r2SCAN predicts that TaNb2Ru8Co (Cm) (-1.5% biaxial strain in the (001) plane) has a unit-cell edge length a of 9.287 angstrom, a b lattice parameter of 5.369 angstrom, a unit-cell parameter c of 6.736 angstrom, a density of 12.20 g/cm3, a nearest-neighbor distance averaged over all atoms of 2.670 angstrom and a shortest center-to-vertex distance in the Ru coordination polyhedron of 2.656 angstrom.
r²SCAN+rVV10 gives r-BN (pressurized to 4.5 GPa) a unit-cell edge length a of 2.491 angstrom, a unit-cell parameter c of 9.036 angstrom, a density of 2.546 g/cm3, a nearest-neighbor distance averaged over all atoms of 1.438 angstrom, a shortest center-to-vertex distance in the B coordination polyhedron of 1.438 angstrom and a distance from boron to the furthest atom in its first coordination sphere of 1.438 angstrom. Experiment gives BN (r-BN, R3m) at ambient pressure a = 2.504, c = 10.01 Å and a density of 2.29 g/cm³.